Computed values

When rock-salt InP in Fm-3m is calculated with DFT-PBE, the Poisson's ratio (Hill average) is 0.287, the longitudinal speed of sound in a polycrystal is 4.660 km/s, the transverse speed of sound in a polycrystal is 2.548 km/s and the elastic Debye temperature is 305.7 K. Experimentally, InP (F-43m) has a Poisson's ratio of 0.36, a longitudinal speed of sound of 4.99 km/s and a Debye temperature of 321 K. Experimentally, InP (zincblende, F-43m) has a transverse speed of sound of 3.103 km/s (300 K, one of two shear modes).
We ran PBE+D3(BJ) on fluorite-type BaCl2 and found that its Poisson's ratio (Hill average) is 0.328, its longitudinal speed of sound in a polycrystal is 3.674 km/s, its transverse speed of sound in a polycrystal is 1.858 km/s and its elastic Debye temperature is 194.8 K.
We ran DFT-PBEsol on MoTaN2 in Imm2 and found that its Poisson's ratio (Hill average) is 0.247, its longitudinal speed of sound in a polycrystal is 7.354 km/s, its transverse speed of sound in a polycrystal is 4.263 km/s and its elastic Debye temperature is 648.0 K.
We ran DFT-PBEsol on rock-salt RbCl and found that its Poisson's ratio (Hill average) is 0.283, its longitudinal speed of sound in a polycrystal is 3.110 km/s, its transverse speed of sound in a polycrystal is 1.710 km/s and its elastic Debye temperature is 173.5 K. Experiment gives it a Poisson's ratio of 0.299 (rock salt, 298 K, Hill average from single-crystal stiffnesses, ultrasonic pulse), a longitudinal speed of sound of 3.068 km/s (rock salt, 300 K, Hill average of single-crystal elastic constants, resonance), a transverse speed of sound of 1.658 km/s (rock salt, 298 K, Hill average of single-crystal elastic constants, ultrasonic pulse) and a Debye temperature of 165 K (calorimetric, low-temperature limit).